Task: estimate the r2SCAN+rVV10 result for trigonal HfSeTe (#164).
Answer: lowest ω_opt(Γ) (< 0 if imaginary) 20.43 cm-1

Q: What does DFT (PBEsol) give for orthorhombic Sr2PbO4 (strontium lead oxide) (#64)?
A: The average electronic part of the relative permittivity is 4.739 and the directionally averaged long-wavelength refractive index is 2.177.

Q: What does M06-SX give for trigonal LaPtI (lanthanum platinum iodide) (#164) (biaxially strained by +0.75% in the (0001) plane)?
A: The calculated minimum direct band gap is 1.492 eV.

Q: What does DFT (r2SCAN) give for cubic intermetallic RuCuZnSn (#216)?
A: The formation enthalpy is 0.05 eV per atom.